Within HISS, tetragonal Hf4CN (No. 119) is found to have a density of states N(E) averaged over approximately E_F ± 0.2 eV of 0.282 states/eV per atom.
orthorhombic V3WSi2 (No. 42) was studied in DFT-LDA, where its density of states N(E) averaged over approximately E_F ± 0.2 eV equals 1.050 states/eV per atom.
Within PET-OMat-S (machine-learned potential), trigonal SnGePb (No. 156) is found to have a Voigt–Reuss–Hill shear modulus of 10.49 GPa, an E_VRH of 28.53 GPa, a C11 of 45.04 GPa, a C12 of 26.75 GPa, a C13 of 27.43 GPa and a C33 of 51.29 GPa.
trigonal SnGeSi4 (No. 156) (under uniaxial strain of +0.8% in the [0001] direction) was studied in SCAN+rVV10, where its density of states N(E) averaged over approximately E_F ± 0.4 eV equals 0.078 states/eV per atom.
half-Heusler NbIrGe (under uniaxial strain of +3% in the [111] direction) was studied in r²SCAN, where its strain energy equals 12.40 meV/atom and its uniaxial stress (tension positive) equals 7.426 GPa.
Within B3LYP, cubic FrCsPb2F6 (No. 225) (biaxially strained by -2.4% in the (111) plane) is found to have a calculated smallest direct gap of 4.342 eV, a strain energy of 4.385 meV/atom and a ⟨σ_∥⟩ (tension positive) of -1.220 GPa.
Within GAM, Ga2PAs (P21/m) is found to have a formation energy from the elements of -0.2 eV/atom.
cubic Na3Sb (biaxially strained by +1.5% in the (001) plane) was studied in DFT-LDA, where its strain energy equals 0.382 meV/atom and its ⟨σ_∥⟩ (tension positive) equals 0.276 GPa.